DFT results

## N interstitial located at the Sigma 5 (210)[001] symmetric tilt boundary in L12-ordered Al3Sc, Γ = 1/1.12 atoms/nm²
r2SCAN results
remark: not checked against measurements
free-surface minus interface segregation energy per solute atom (Rice-Wang, negative = embrittling), with the most stable site on either fracture surface: -0.65 eV
change in work of separation per unit area (solute at its most stable site on either fracture surface): -0.09 J/m^2
free-surface segregation energy ΔE_seg^FS in Al3Sc, relative to the solute on an interstitial bulk site, for the most stable site on either fracture surface (negative = segregation favored): -1.40 eV

## Cu at the Σ7 (0001) twist grain boundary in hcp Ru, one solute atom per 1.33 nm²
PBEsol results
remark: only its sign in r2SCAN was checked against measurements
free-surface minus interface segregation energy per solute atom (Rice-Wang, negative = embrittling), with the most stable site on either fracture surface: -0.31 eV

## Cl segregated at the Σ9 (114)[1-10] symmetric tilt grain boundary in bcc Mo, Γ = 1/0.84 atoms/nm²
r2SCAN results
remark: only its sign was checked against measurements
free-surface minus interface segregation energy per solute atom (Rice-Wang, negative = embrittling), with the most stable site on either fracture surface: -4.02 eV
change in work of separation per unit area (solute at its most stable site on either fracture surface): -0.76 J/m^2

## interstitial B at the coincidence interface of Al-terminated θ-CuAl2(001) with TiN(001), solute coverage 1 atom per 0.72 nm², 1:4 coincidence cell, 0° rotation, TiN strained 0.3% and 0.3%
PBEsol results
remark: the same calculation in r2SCAN missed its lab check; an idealized interface, with no sites tried inside the TiN
solute-induced change in the work of separation per solute atom in the Rice-Wang model, solute on the TiN side after fracture (negative = embrittling): 0.94 eV

## silicon solute at the Σ11[1-10](113) symmetrical tilt grain boundary in face-centered cubic rhodium, Γ = 1/0.84 atoms/nm²
r2SCAN results
remark: only its sign was checked against measurements
ΔW_sep per solute atom (Rice-Wang), as-cleaved solute site, negative for embrittlement: -0.54 eV
W_sep(segregated) − W_sep(clean), as-cleaved solute position: -0.10 J/m^2

## Ti replacing Si at the coincidence-lattice interface between Si-terminated CoSi2(111) and Ta-terminated TaN(0001) in the WC structure, solute coverage 1 atom per 0.86 nm², 7:12 coincidence cell, 10.9° rotation, TaN strained -2.2% and -2.2%
r2SCAN results
remark: this method missed its lab check; an idealized interface, with no sites tried inside the TaN; the conductor would break within itself first
solute-induced change in the work of separation per solute atom in the Rice-Wang model, solute on the CoSi2 side after fracture (negative = embrittling): 0.29 eV
change in interfacial work of separation ΔW_sep per area, solute on the CoSi2 side after fracture: 0.05 J/m^2

## W at the Mo(110)/α-quartz SiO2(0001) coincidence interface with O-terminated SiO2, solute coverage 1 atom per 1.19 nm², 17:6 coincidence cell, 4.7° rotation, SiO2 strained -0.9% and -4.3%
RPBE results
remark: the same calculation in r2SCAN missed its lab check; an idealized interface, with no sites tried inside the SiO2; the partner has distorted; the conductor would break within itself first; the fracture surfaces are metastable; the bare oxygen-rich face may have a lower form
Rice-Wang ΔW_sep per solute, solute retained on the cleaved Mo surface (< 0 embrittling): 0.02 eV

## NiAl(110)/WC-type TaN(0001) CSL heterointerface (Ta-terminated TaN) with interstitial B, solute coverage 1 atom per 1.51 nm², 13:20 coincidence cell, 16.1° rotation, TaN strained 1.5% and -0.6%
RPBE results
remark: the same calculation in r2SCAN missed its lab check; an idealized interface, with no sites tried inside the TaN; the conductor would break within itself first
solute-induced change in the work of separation per solute atom in the Rice-Wang model, solute on the TaN side after fracture (negative = embrittling): 0.25 eV

## S on the Si site at the coincidence interface between tetragonal WSi2(110) and Ta-terminated TaN(0001) in the WC structure, solute coverage 1 atom per 0.71 nm², 4:9 coincidence cell, 0.2° rotation, TaN strained 3.1% and 2.3%
RPBE results
remark: the same calculation in r2SCAN missed its lab check; an idealized interface, with no sites tried inside the TaN; the conductor would break within itself first
solute-induced change in the work of separation per solute atom in the Rice-Wang model, solute on the WSi2 side after fracture (negative = embrittling): -1.79 eV

## P at the coincidence-site-lattice (CSL) interface of Cu(111) and trigonal Ta2N(0001) with Ta termination, solute coverage 1 atom per 0.72 nm², 13:9 coincidence cell, 13.9° rotation, Ta2N strained -1.2% and -1.2%
RPBE results
remark: the same calculation in r2SCAN missed its lab check; an idealized interface, with no sites tried inside the Ta2N; the conductor would break within itself first
solute-induced change in the work of separation per solute atom in the Rice-Wang model, solute on the Ta2N side after fracture (negative = embrittling): -1.48 eV

## Ag at the coincidence-site interface joining Mo(001) to TiN(001), solute coverage 1 atom per 0.79 nm², 8:9 coincidence cell, 45° rotation, TiN strained -0.7% and -0.7%
r2SCAN results
remark: this method missed its lab check; an idealized interface, with no sites tried inside the TiN
solute-induced change in the work of separation per solute atom in the Rice-Wang model, solute on the TiN side after fracture (negative = embrittling): 1.83 eV
change in interfacial work of separation ΔW_sep per area, solute on the TiN side after fracture: 0.37 J/m^2

## C substituting for Si at the Σ11 (113)[1-10] symmetric tilt grain boundary in fluorite NiSi2, one solute atom per 0.72 nm²
RPBE results
remark: not checked against measurements
ΔW_sep per solute atom (Rice-Wang), as-cleaved solute site, negative for embrittlement: 0.62 eV

## Co substituting for Rh at the Σ3 (111)[1-10] symmetric tilt grain boundary in CsCl-type RhAl, one solute atom per 0.61 nm²
RPBE results
remark: not checked against measurements; the fracture surfaces are metastable
free-surface minus interface segregation energy per solute atom (Rice-Wang, negative = embrittling), with the most stable site on either fracture surface: -0.02 eV

## interstitial H at the coincidence interface of tetragonal MoSi2(110) with bcc Ta(110), areal solute density 1/1.06 nm⁻², commensurate 3:7 surface cells, θ = 24.7°, ε(Ta) = 1.4%, -3.1%
r2SCAN results
remark: this method missed its lab check; an idealized interface, with no sites tried inside the Ta; the conductor would break within itself first
Rice-Wang ΔW_sep per solute, solute retained on the cleaved Ta surface (< 0 embrittling): -0.66 eV
change in work of separation per area for cleavage that leaves the solute on tantalum: -0.10 J/m^2

## O at the Cu(111)/3C-SiC(111) coincidence interface with Si-terminated SiC, solute coverage 1 atom per 0.72 nm², 13:9 coincidence cell, 13.9° rotation, SiC strained -1.4% and -1.4%
PBEsol results
remark: the same calculation in r2SCAN missed its lab check; an idealized interface, with no sites tried inside the SiC; the conductor would break within itself first; includes a transfer of charge that parted faces wouldn't have
solute-induced change in the work of separation per solute atom in the Rice-Wang model, solute on the SiC side after fracture (negative = embrittling): -2.15 eV

## Co on the Al site at the (112)[1-10] symmetric tilt grain boundary in θ-CuAl2, Γ = 1/0.83 atoms/nm²
RPBE results
remark: not checked against measurements; a lower, rearranged form isn't counted; the fracture surfaces are metastable
ΔW_sep per solute atom (Rice-Wang), as-cleaved solute site, negative for embrittlement: 0.76 eV

## Cu_Ru at the Σ5 (310)[001] STGB of CsCl-type RuAl, Γ = 1/0.84 atoms/nm²
r2SCAN results
remark: not checked against measurements
free-surface minus interface segregation energy per solute atom (Rice-Wang, negative = embrittling), with the most stable site on either fracture surface: -0.70 eV
change in work of separation per unit area (solute at its most stable site on either fracture surface): -0.13 J/m^2
surface binding energy of the solute with respect to a substitutional site in bulk RuAl, most stable site on either fracture surface, negative for binding: -0.66 eV

## H interstitial in the (011) twin boundary of TiSi2 with the C54 structure, 1 solute atom per 1.13 nm², axes chosen with a < b < c
PBEsol results
remark: not checked against measurements
free-surface minus interface segregation energy per solute atom (Rice-Wang, negative = embrittling), with the most stable site on either fracture surface: -0.57 eV

## H at the coincidence interface of Cu(111) with two sheets of graphene, one solute atom per 0.66 nm², matched at 12:13 surface cells, rotated by 16.1°, graphene strained by -1.5% and -1.5%
r2SCAN+rVV10 results
remark: the same calculation in r2SCAN missed its lab check; an idealized interface, with no sites tried inside the graphene
Rice-Wang strengthening energy per solute atom (negative if embrittling) with the solute on the graphene fracture surface: 1.77 eV
change in the work of separation per area (solute on the graphene fracture surface): 0.43 J/m²

## Ni in the symmetric tilt Σ3(112)/[1-10] GB of fcc Cu, Γ = 1/0.63 atoms/nm²
r2SCAN results
remark: only its sign was checked against measurements
free-surface minus interface segregation energy per solute atom (Rice-Wang, negative = embrittling), with the most stable site on either fracture surface: 0.01 eV
change in work of separation per unit area (solute at its most stable site on either fracture surface): 0.00 J/m^2

## Sn_Si at the (110) twin boundary of MnP-type NiSi, Γ = 1/0.68 atoms/nm²
r2SCAN results
remark: not checked against measurements; the fracture surfaces are metastable
free-surface minus interface segregation energy per solute atom (Rice-Wang, negative = embrittling), with the most stable site on either fracture surface: -1.62 eV
change in work of separation per unit area (solute at its most stable site on either fracture surface): -0.38 J/m^2
surface binding energy of the solute with respect to a substitutional site in bulk NiSi, most stable site on either fracture surface, negative for binding: -1.74 eV

## H interstitial segregant at the (112)[1-10] symmetrical tilt grain boundary in C11b-type WSi2, Γ = 1/0.82 atoms/nm²
PBEsol results
remark: not checked against measurements
free-surface minus interface segregation energy per solute atom (Rice-Wang, negative = embrittling), with the most stable site on either fracture surface: -0.67 eV

## Cl substituting for Co at the coincidence interface of Si-terminated CoSi2(111) with Si-terminated 3C-SiC(111), solute coverage 1 atom per 1.10 nm², 9:13 coincidence cell, 13.9° rotation, SiC strained 1.5% and 1.5%
PBEsol results
remark: the same calculation in r2SCAN missed its lab check; an idealized interface, with no sites tried inside the SiC; a lower, rearranged form isn't counted
solute-induced change in the work of separation per solute atom in the Rice-Wang model, solute on the CoSi2 side after fracture (negative = embrittling): -2.77 eV

## interstitial O at the metastable form of the coincidence interface of Si-terminated NiSi2(111) with O-terminated α-quartz SiO2(0001), one solute atom per 0.88 nm², matched at 7:4 surface cells, rotated by 19.1°, SiO2 strained by 2.4% and 2.4%
RPBE results
remark: the same calculation in r2SCAN missed its lab check; an idealized interface, with no sites tried inside the SiO2; the partner has distorted; the clean interface may be only metastable; the conductor would break within itself first; the fracture surfaces are metastable; the bare oxygen-rich face may have a lower form
solute-induced change in the work of separation per solute atom in the Rice-Wang model, solute on the NiSi2 side after fracture (negative = embrittling): 0.16 eV